Computed values

We ran HSE on the (110) surface plane of ordered Hf0.8Zr0.2C (I4/m) (5.2-Å-thick slab) and found that its D(E) averaged from about 0.2 eV below to about 0.2 eV above EF is 0.067 states/eV per atom.
When the (110) surface plane of Ru2Ir3Zn (P4/mmm) (5.7-Å-thick slab) is calculated with HSEsol, the D(E) averaged from about 0.2 eV below to about 0.2 eV above EF is 0.827 states/eV per atom.
When Ru4CoAl5 (P4/mmm) is calculated with GGA-PBEsol, the D(E) averaged from about 0.2 eV below to about 0.2 eV above EF is 0.740 states/eV per atom, the Hill shear modulus is 112.8 GPa, the Young's modulus (Voigt–Reuss–Hill average) is 287.6 GPa, the second-order elastic constant C11 is 327.2 GPa, the second-order elastic constant C12 is 155.1 GPa and the second-order elastic constant C13 is 154.2 GPa.
We ran r²SCAN on the (010) surface plane of Ba3Zn4Ge2 (C2/m) (8.8-Å-thick slab) and found that its D(E) averaged from about 0.2 eV below to about 0.2 eV above EF is 0.606 states/eV per atom.
When a (10-10) film of AuPd2InSn2 (about 12 Å thick (on the ordered crystal's own axes)) is calculated with rev-vdW-DF2, the D(E) averaged from about 0.2 eV below to about 0.2 eV above EF is 0.378 states/eV per atom.
When the (010) surface plane of FeNi5 (Cmmm) (20.8-Å-thick slab) is calculated with LDA, the D(E) averaged from about 0.2 eV below to about 0.2 eV above EF is 1.019 states/eV per atom, the spin polarisation near the Fermi level is -66.89 % and the highest spin moment of any atom is 2.765 μ_B.
When a 2D sheet of 2H-vanadium(IV) selenide (2L) is calculated with rVV10, the D(E) averaged from about 0.2 eV below to about 0.2 eV above EF is 0.274 states/eV per atom, the spin polarisation near the Fermi level is -68.55 %, the highest spin moment of any atom is 0.964 μ_B, the spin-orbit-induced magnetic anisotropy energy (positive for an easy axis) is -0.161 meV atom⁻¹, the magnetocrystalline anisotropy energy per unit film area (positive for an easy axis) is -1.559 mJ/m² and the element-resolved orbital moment for the most magnetic element is -0.004 μ_B.
When Ba2Au2SnAs (P-6m2) is calculated with TM, the D(E) averaged from about 0.2 eV below to about 0.2 eV above EF is 0.513 states/eV per atom.
When the (100) surface plane of BaPtIn3 (P4/nmm) (7.2-Å-thick slab) is calculated with r²SCAN, the D(E) averaged from about 0.2 eV below to about 0.2 eV above EF is 0.663 states/eV per atom.
When the (110) surface plane of TaV2Fe3 (P4/mmm) (9.9-Å-thick slab) is calculated with r²SCAN, the D(E) averaged from about 0.2 eV below to about 0.2 eV above EF is 0.689 states/eV per atom.
When the (11-20) surface plane of AlNbCN (P3m1) (4.8-Å-thick slab) is calculated with LDA, the D(E) averaged from about 0.2 eV below to about 0.2 eV above EF is 0.266 states/eV per atom.
When a (10-10) thin film of Sr3PdSn3Bi2 (thickness ≈ 14 Å, indices referred to the ordered cell) is calculated with LDA+U, the D(E) averaged from about 0.2 eV below to about 0.2 eV above EF is 0.354 states/eV per atom.
We ran GAM on the (11-20) surface plane of ordered Sn0.25Ge0.75 (R-3) (15.5-Å-thick slab) and found that its D(E) averaged from about 0.2 eV below to about 0.2 eV above EF is 0.324 states/eV per atom.
We ran r²SCAN on a (100) thin film of LaAg4Al2 (about 10 Å thick, orientation given in the ordered crystal's axes, with gold in place of the outermost silver) (remark: doubtful) and found that its D(E) averaged from about 0.2 eV below to about 0.2 eV above EF is 0.500 states/eV per atom.
When the (10-10) surface plane of MoPd2Au2 (P-3m1) (7.2-Å-thick slab) is calculated with BLYP, the D(E) averaged from about 0.2 eV below to about 0.2 eV above EF is 0.787 states/eV per atom.
We ran HSE on Ti2MoCu (Fm-3m) and found that its D(E) averaged from about 0.2 eV below to about 0.2 eV above EF is 0.618 states/eV per atom and its Fermi velocity averaged over the Fermi surface is 4.504 10⁵ m/s.